Simulation summary

[r²SCAN+SOC] GaNb2Zn3 [R-3m], hafnium replacing niobium, substitution level 1/8: DOS near E_F (about ±0.4 eV) = 0.432 states/eV per atom
[vdW-DF2] CaZrCu2 [P4/mmm], neutral Cu vacancy, 32-atom cell: DOS near E_F (about ±0.4 eV) = 0.854 states/eV per atom
[DFT (r2SCAN)] KTaO3 [Pm-3m], Cr substituting for Ta, 25% Cr: unit-cell parameter a = 3.980 angstrom, average distance from the dopant site to its 6 nearest neighbors = 1.939 angstrom, per-atom volume change ΔV/V_0 = -1.219 %
[rev-vdW-DF2] SnTa3 [Pm-3n], calcium replacing tin, substitution level 1/8 (remark: doubtful: it includes the strain energy of another functional's geometry): substitution energy = 3.28 eV
[HSE12s] AsB2Nb5 [Fmmm]: DOS near E_F (about ±0.4 eV) = 0.223 states/eV per atom
[rVV10] Mo3S6Se2Ta [P-6m2], chlorine replacing sulfur (site 3 of 3), substitution level 1/18: DOS near E_F (about ±0.4 eV) = 0.396 states/eV per atom
[HISS] Nb3N2 [R-3c]: DOS near E_F (about ±0.2 eV) = 0.383 states/eV per atom
[GAM] O8Sr3Ta2 [R-3m], neutral strontium-site vacancy (4-fold site), 52 atoms per supercell, pure elements as reference (remark: doubtful: it includes the strain energy of another functional's geometry): E_form = 7.84 eV